| Crystal | Space group | System | Theory | Remark | Result |
|---|---|---|---|---|---|
| HF-assisted aqueous H$_2$O$_2$ oxidation of Si-H in the Si(SiH$_3$)$_3$-H model cluster of silicon | - | 1 mol dm⁻³ preassociated etchant, 3 further water molecules treated explicitly, oxidation in one elementary step | ωB97M-V/C-PCM//B3LYP-D4 | this method missed its lab check; the change with temperature is unreliable | log10 of the Eyring rate per bond in s⁻¹ (80 °C, 1 mol/L of preassociated etchant) -11.1 |
| H_i in a-In-Sn-Zn-O (In:Sn:Zn = 4:1:1) | - | model 6 (150 atoms/cell) | r2SCAN | a learned potential made the glass; the activation energy is too high, to judge by measurements on In-Ga-Zn oxides | long-range migration barrier from the deepest site (charge +1) 1.43 eV |
| exchange reaction NbBr$_5$(g) + SiH$_2$Cl$_2$(g) → NbHBr$_4$(g) + SiHBrCl$_2$(g) | - | - | transition-state theory with Eckart tunneling on PBE0-D3(BJ)//ωB97X-D3(BJ) | not checked against measurements | log10 of the rate constant in cm³ molecule⁻¹ s⁻¹ (100 °C, high-pressure limit) -22.9; log10 of the rate constant in cm³ molecule⁻¹ s⁻¹ (200 °C, high-pressure limit) -21.3; log10 of the rate constant in cm³ molecule⁻¹ s⁻¹ (300 °C, high-pressure limit) -20.3; log10 of the rate constant in cm³ molecule⁻¹ s⁻¹ (400 °C, high-pressure limit) -19.5 |
| bare α-Al2O3(0001) | - | Ta atom (bonded to 5 F, and to 3 O of the surface) of intact adsorbed TaF5, coverage 0.73 per nm² | HSE06 ΔSCF on r2SCAN+rVV10 geometries | its lab check passed, but had no case like this; its calibration, in a metal, may not carry over; less sure, as electrons probably drifted into a level that the hole pulls down; less sure for a transition metal in a compound | core-level Ta 4f7/2 binding energy (from the vacuum level of the adsorbate-free surface, calibrated to one measured line) 33.48 eV |
| amorphous indium gallium zinc oxide with an atomic ratio of In:Ga:Zn = 1:1:4 | - | O atom (bonded to 1 In, 1 Ga and 2 Zn; 3.11 Å from the defect) at interstitial H (charge -1; as H on metal; nearest metals Zn at 1.6 Å, Zn at 1.7 Å, In at 2.9 Å, In at 2.9 Å and Zn at 3.0 Å) | r2SCAN | not checked against measurements; a learned potential made the glass; usually not the lowest form at this charge; without the cell's charged background, about 0.2 eV higher per unit of positive charge; with the core hole its sign may differ | initial-state O 1s binding-energy shift (relative to its element's mean in the defect-free film) 0.18 eV; initial-state O 1s binding-energy shift (relative to the same atom without the defect) -0.11 eV |
| GaAs | F-43m, #216 | ordered alloy formed by replacing 1 out of every 8 As atoms with Si, charge-neutral Ga$_8$As$_7$Si cell with F-43m symmetry, sheared on the (111) plane in the [11-2] direction, remaining stresses relaxed to zero | HSE06 on r2SCAN geometries | not checked against measurements; a rough estimate, from a coarse k-mesh; earlier instabilities weren't tested | ideal shear strength (estimated at r2SCAN's peak strain) 6.67 GPa |
| gas-phase abstraction Sc(Me-amd)3 + CH3 → Sc(CH3NC(CH3)NCH2)(Me-amd)2 + CH4 | - | Me-amd: N,N'-dimethylacetamidinate | PBE0-D3(BJ)//ωB97X-D3(BJ) | the same calculation in ωB97M-V missed its lab check on activation energies | activation enthalpy at 298 K (from separated reactants, doublet path) 7.5 kJ/mol |
| polar orthorhombic (Pca21) ZrO$_2$ with Sr on 6.25% of the cation sites and Nb on 12.5% of the cation sites | - | zero external stress, single Zr$_{26}$Nb$_4$Sr$_2$O$_{64}$ SQS cell, concerted ferroelectric switching by O migration across the cation layers via Pbcm | r2SCAN+rVV10 | - | volume per cation site (at the transition state) 33.65 Å³; computed band gap (at the transition state) 3.04 eV |
| reaction HI* → H* + I* on Rh(111) precovered with 2.5 Me-amd per nm² | - | 1.57 nm² cell, Me-amd: N,N'-dimethylacetamidinate | harmonic transition-state theory on r2SCAN+rVV10//rev-vdW-DF2 | the same calculation in rev-vdW-DF2 missed its lab check on clean surfaces' barriers; any barrier to entering the layer is left out; the saddle is mainly another motion than the bond's breaking; the slab's lower magnetic state isn't used | log10 of the reaction probability per collision from the gas (300 °C, if the layer doesn't block it) 0.0 |
| diamond cubic Si | Fd-3m, #227 | chlorine–bismuth defect pair ($\mathrm{Cl_{i}}$–$\mathrm{Bi_{Si}}$), total spin moment of 1 μB in the +1 charge state and 0 μB in the 0 charge state | HISS | it has rearranged away from the named sites; one charge is never the lowest (negative U); the pair isn't bound at some charges; this method missed its lab check | transition level above valence band (+1/0) 0.66 eV; transition level below conduction band (+1/0) 0.76 eV |
| Pca2₁ Hf$_{0.5}$Zr$_{0.5}$O$_2$ with 12.5% Eu on cation sites, compensated by vacancies on 3.12% of O sites | - | fully relaxed, one Hf$_{14}$Zr$_{14}$Eu$_4$O$_{62}$ special quasirandom structure (SQS), single-domain, x_1 along the long axis and x_3 along P, with P referenced to fluorite | r2SCAN+rVV10 | not checked against measurements | piezoelectric constant e33 -0.88 C/m²; piezoelectric constant e31 -0.19 C/m²; piezoelectric constant e32 -1.19 C/m²; piezoelectric constant e15 0.21 C/m²; piezoelectric constant e24 0.73 C/m² |
| amorphous indium-gallium oxide (1:5 In:Ga) | - | Ga atom (bonded to 4 O; to 5 O without the defect; 2.77 Å from the defect) at interstitial H (charge +1; as a hydroxyl; nearest metals Ga at 2.3 Å, Ga at 2.6 Å, Ga at 2.8 Å, Ga at 2.8 Å and Ga at 2.8 Å) | r2SCAN | not checked against measurements; a learned potential made the glass; without the cell's charged background, about 0.2 eV higher per unit of positive charge; with the core hole its sign may differ | initial-state Ga 1s binding-energy shift (relative to its element's mean in the defect-free film) 0.35 eV; initial-state Ga 1s binding-energy shift (relative to the same atom without the defect) 0.10 eV |
| 4H-SiC(000-1) surface with every top-layer C capped by one H, after 9.2 H per nm² are exchanged for Br | - | removal of one surface atom as SiBr(g), lateral cell area of 0.98 nm² | RPBE//r2SCAN+rVV10 | not checked against measurements; a rebuilt layer, which a real surface needn't reach; an upper bound; on the hexagonally stacked one of this polytype's two terraces | removal energy (at the easiest site found, with any ligands taken from the surface) 3.00 eV |
| amorphous indium gallium zinc oxide with an atomic ratio of In:Ga:Zn = 3:2:1 | - | Ga atom (with a share of the trapped electrons; neighbours O at 1.85, 1.90 and 1.95 Å; nearest metal Ga at 2.44 Å; 1.77 Å from the defect) at an O vacancy (charge 0; the missing O was bonded to 2 In and 2 Ga; nearest metals Ga at 1.7 Å, Ga at 1.8 Å, In at 2.0 Å, In at 2.4 Å and In at 3.5 Å) | HSE06 on r2SCAN geometries | such values missed their lab check; a learned potential made the glass; includes a lasting rearrangement of the glass; the sign means little, as η is near 1 | quadrupole coupling C_Q of ⁷¹Ga 19.4 MHz; field-gradient asymmetry η 0.92 |
| amorphous indium-gallium oxide (2:1 In:Ga) | - | In atom (with a share of the trapped electrons; neighbours O at 2.12, 2.19, 2.26, 2.45 and 2.65 Å; nearest metal Ga at 2.79 Å; 1.64 Å from the defect) at an O vacancy (charge 0; the missing O was bonded to 2 In and 1 Ga; nearest metals In at 1.6 Å, Ga at 1.7 Å, In at 2.6 Å, In at 3.3 Å and In at 3.6 Å) | LAK ΔSCF on r2SCAN geometries | not checked against measurements; a learned potential made the glass | core-level In 3d binding-energy shift (relative to its element's mean in the defect-free film) -0.02 eV |
| the reaction NH3* → NH2* + H* on Al/Co-terminated CoAl(110) precovered with 6.6 Al(CH3) per nm² | - | 0.91 nm² cell | harmonic transition-state theory on RPBE//rev-vdW-DF2 | the layer rearranges into a higher form than its reference, and a lower one may exist | log10 of the backward rate constant in s⁻¹ (300 °C, per site at unit coverages) 3.2; log10 of the reaction probability per collision from the gas (300 °C, if the layer doesn't block it) -17.7 |
| hydroxylated wurtzite ZnO(10-10), with 3.0 terminal OH, 3.0 bridging OH and 3.0 H2O per nm² | - | reaction O-H* + WF6 → O-WF5* + HF (first ligand exchange), 1.34 nm² cell | ωB97M-V//r2SCAN+rVV10 | not checked against measurements; other bonds change too | adsorption energy before reaction (negative if bound) -1.95 eV; reaction energy (from the separated reactants to the separated products) -0.72 eV; reaction energy (from the separated reactants to the adsorbed products, before desorption) -1.34 eV; desorption energy of the gaseous product 0.62 eV |
| α-cristobalite SiO$_2$(101) slab bearing 4.9 single silanols (≡Si-OH) per square nanometer of surface | - | band of the Si-O stretch of OH bonded to Si (the higher in wavenumber of 2 such; one mode per cell) at the reacting site before the step Al-O-H* + Hf(NMe2)4 → Al-O-Hf(NMe2)3* + HNMe2 (earlier: AlMe3 monomer binds at O-H and loses Me as CH4, then H2O replaces the grafted group's Me with OH, releasing CH4 (twice)), lateral cell size 1.6 nm² | r2SCAN+rVV10 | such values missed their lab check in r2SCAN+rVV10 | harmonic wavenumber 973 cm-1; harmonic wavenumber with D in place of H 972 cm-1 |
| Ga DB (N_3 back-bonds) with added H near the SiO$_2$/GaN(1-100) interface | - | at a depth of 0.7 Å in the GaN from interface 2 | HISS | one site in one model; a lower structure may be missing; a form with H as a separate proton is probably lower; not checked against measurements | binding energy (positive if bound) relative to a free H atom (charge 0 before and after) 3.41 eV; binding energy (positive if bound) relative to a free H atom (Fermi level at the VBM of GaN) 0.08 eV |
| clean (111) surface of palladium | - | O atom (bonded to Mo, and to Pd of the surface) of intact adsorbed MoO2Cl2, surface coverage 0.95 nm⁻² | r2SCAN ΔSCF on r2SCAN+rVV10 geometries | its lab check passed, but had no case like this; at best metastable, as a reacted form is lower | core-level O 1s binding energy (from the Fermi level, calibrated to one measured line) 529.81 eV |
| aqueous cleavage of the Si-Si bond of Si(OH)2-Si on an edge of a ten-atom cage cut from silicon and capped with H, as on a (100) face (a cluster model of silicon) by acid hydrolysis with H3O⁺ | - | 1 M etchant, +3 explicit H2O, direct reaction, no adduct formed | ωB97M-V/SMD//B3LYP-D4 | this method missed its lab check; probably too high, as the hydronium must stay beside the bond | Gibbs energy barrier at 25 °C (largest rise from the reactants or any minimum reached first) 120.3 kJ/mol; log10 of the Eyring rate per bond in s⁻¹ (25 °C, 1 mol/L of etchant) -8.3; log10 of the second-order Eyring rate constant per bond in L mol⁻¹ s⁻¹ (25 °C, dilute limit) -8.3 |
| CH$_3$C(CH$_2$)CH$_2$(ads) → CH$_3$C(CH)CH$_2$(ads) + H(ads) on Al/Cu-terminated η2-CuAl(001) in the b < c < a axis setting | - | - | rev-vdW-DF2 | this method missed its lab check | activation barrier from the adsorbed reactant 1.34 eV |
| the reaction SiI3N(C(CH3)(NCH(CH3)2))(CH(CH3)2)* → SiI2N(C(CH3)(NCH(CH3)2))(CH(CH3)2)* + I* on Co/Si-terminated CoSi2(110) | - | - | harmonic transition-state theory on rev-vdW-DF2 | this method missed its lab check on barriers; further bonds break past the saddle | log10 of the backward rate constant in s⁻¹ (300 °C, per site at unit coverages) -6.1; log10 of the reaction probability per collision from the gas (300 °C) -1.1 |
| gas-phase reaction HfCp2Cl2 + SiH(OSiH3)3 → HfHCp2Cl + SiCl(OSiH3)3 | - | second reactant: a molecular model of a hydride; surface modeled: silica | ωB97M-V//ωB97X-D3(BJ) | not checked against measurements | Gibbs energy of reaction at 300 °C and 1 bar 54.7 kJ/mol; Gibbs energy of reaction at 400 °C and 1 bar 53.7 kJ/mol |
| zinc-blende InSb | F-43m, #216 | lithium interstitial ($\mathrm{Li_{i}}$) | DD-RSH-CAM | a lower state may be missing; this method missed its lab check | highest stable charge 1 e; lowest stable charge 0.00 e |
| hydroxylated monoclinic HfO2(001), with 7.6 bridging OH per nm² | - | band of the bend of OH bonded to two Hf (mixed with the bend of OH bonded to three Hf; the 4th highest in wavenumber of 4 such; one mode per cell) at the reacting site after the step O-H* + HfCl4 → O-HfCl3* + HCl, 1.1 nm² cell | r2SCAN+rVV10 | the product may have lower forms; less sure, as it couples to atoms that were held | share of the named motion in the band 45 % |
| beta-Ga$_2$O$_3$ | - | gallium-site rhenium ($\mathrm{Re_{Ga}}$), charge +1, spin 3/2, on the Ga site with 6 O at a mean 2.00 Å, about Cs symmetry, nucleus: O with 2 Ga at 1.86 to 1.98 Å and 1 Re at 2.00 Å, 2.0 Å from the atom with the most spin, mean of 2 alike | r2SCAN on HSE06 geometries | - | quadrupole coupling eQVzz/h of ¹⁷O 4.94 MHz; net spin on the atom (in its Voronoi cell) 0.123 electrons |
| adsorbate-free Cu$_2$O(111) | - | recoil ejection of Cu from the surface, PKA: Cu with 1 Cu–O bond to the surface, depth from topmost atom: 1.23 Å, E$_{PKA}$ = 4.418 eV, direction: outward normal, cell: 1.24 nm², temperature: 0 K, one trajectory | r2SCAN molecular dynamics | may be off, as the trajectory didn't conserve energy well | greatest force pulling the Cu back 1.36 eV/Å; rise of the Cu at the greatest force 2.34 Å; angle of its flight from the normal (as the Cu comes clear) 24 degrees; kinetic energy of its lateral motion (as the Cu comes clear) 0.07 eV; kinetic energy of the slab (as the Cu comes clear) 0.50 eV; largest displacement in the slab (as the Cu comes clear) 0.55 Å |
| TiBr$_4$ + PH$_3$ → Ti(PH$_2$)Br$_3$ + HBr protolysis transition state in the gas phase | - | singlet reaction channel | ωB97X-D3(BJ) | - | H-Br distance (forming bond) 1.57 Å; H-Br Mayer bond order (forming bond) 0.63 |
| amorphous indium gallium zinc oxide with an atomic ratio of In:Ga:Zn = 4:1:1 | - | O atom (neighbours Ga at 1.83 Å (which has 4 O), Zn at 1.95 Å (4 O), In at 2.08 Å (6 O); 1.52 Å from the defect) at an O vacancy (charge +2; the missing O was bonded to 2 In and 1 Ga; nearest metals Ga at 2.2 Å, In at 2.3 Å, In at 2.4 Å, Zn at 3.0 Å and In at 3.0 Å), spectrum broadened by 1 eV, photon energies calibrated using the experimental ZnO peak | r2SCAN with half a core hole | such values missed their lab check; a learned potential made the glass; includes a lasting rearrangement of the glass | onset of the O K-edge absorption (where the cross-section reaches 0.25 Mb) 532.07 eV; centroid of the O K-edge absorption (over 528 to 548 eV) 539.00 eV; peak energy of the O K-edge absorption (1st of 3 peaks) 536.3 eV; peak energy of the O K-edge absorption (2nd of 3 peaks) 541.6 eV; peak energy of the O K-edge absorption (3rd of 3 peaks) 546.4 eV |
| wurtzite AlN | - | aluminum-site platinum ($\mathrm{Pt_{Al}}$), charge -2, spin 1/2, about C1 symmetry, nucleus: N with 3 Al at 1.80 to 1.85 Å and 1 Pt at 2.18 Å, 2.18 Å from the atom with the most spin | r2SCAN on HSE06 geometries | - | quadrupole coupling eQVzz/h of ¹⁴N 1.82 MHz; net spin on the atom (in its Voronoi cell) 0.109 electrons |
| first transition state for Al–As bond cleavage in AlCl₂(H₂O)-AsH₂ (AlAs cluster model) by HF in water | - | 3 further explicit waters, etchant at 1 mol/L, direct path with no adduct; at this point: H transfer | B3LYP-D4/C-PCM | - | Al-As distance (bond to the leaving group) 2.572 Å; magnitude of the imaginary frequency 806 cm-1 |